Calculated properties

With HISS, we obtain for In on the Si site in monoclinic Ba<sub>3</sub>Ga<sub>2</sub>Si<sub>2</sub> (C2/m) (1 out of 10) a density of states within about 0.4 eV of the Fermi energy of 0.305 states/eV per atom.
With DFT-r2SCAN, we obtain for Si substituting for C in TaMo3CN3 (P3m1) (1 in 4) (remark: doubtful: the average over energy may be far from the value at the Fermi level itself, and can even change the other way) a density of states within about 0.4 eV of the Fermi energy of 0.316 states/eV per atom.
With rVV10, we obtain for Hf on the Nb site in rhombohedral Nb<sub>2</sub>Zn<sub>3</sub>Ga (R-3m) (1 out of 8) a density of states within about 0.4 eV of the Fermi energy of 0.498 states/eV per atom.
Calculations on a neutral N interstitial defect in cubic NaTi<sub>2</sub>O<sub>4</sub> (Fd-3m) (28-atom supercell) with DFT-r2SCAN yield a density of states within about 0.4 eV of the Fermi energy of 0.319 states/eV per atom.
With DFT-PBEsol, we obtain for Sn on the In site in cubic Pt<sub>7</sub>In (Fm-3m) (1 out of 4) a density of states within about 0.4 eV of the Fermi energy of 1.018 states/eV per atom.
Calculations on hexagonal Zr<sub>6</sub>CoIn<sub>2</sub> (P-62m) with BEEF-vdW yield a density of states within about 0.4 eV of the Fermi energy of 1.177 states/eV per atom.
With DFT-r2SCAN, we obtain for Cu on the Ge site in cubic Fe<sub>13</sub>Ge<sub>3</sub> (Pm-3m) (1 out of 6) a density of states within about 0.4 eV of the Fermi energy of 0.614 states/eV per atom, a spin polarisation in the vicinity of the Fermi level of -42.42 %, a cell spin magnetic moment of 67.57 μ_B and a maximum spin magnetic moment on a single atom of 2.856 μ_B.
Calculations on hexagonal Mn (P6/mmm) with DFT-r2SCAN yield a density of states within about 0.4 eV of the Fermi energy of 1.105 states/eV per atom.
With r²SCAN+rVV10, we obtain for a neutral B-site vacancy (site 3 of 3) in monoclinic Ta<sub>3</sub>W<sub>3</sub>B<sub>4</sub> (C2) (30-atom supercell) a density of states within about 0.4 eV of the Fermi energy of 0.290 states/eV per atom.
Calculations on a neutral Al interstitial in LaPt3Al2 (P6/mmm) (36-atom cell) with DFT-HSE06 yield a density of states within about 0.4 eV of the Fermi energy of 0.313 states/eV per atom.
Calculations on a neutral Mg-on-La antisite in tetragonal MgLaSn<sub>6</sub> (P4/mmm) (32-atom supercell) with DFT-PBEsol yield a density of states within about 0.4 eV of the Fermi energy of 0.469 states/eV per atom.
Calculations on Ti2VFe (P4/mmm) with DFT-PBEsol yield a density of states within about 0.4 eV of the Fermi energy of 1.120 states/eV per atom.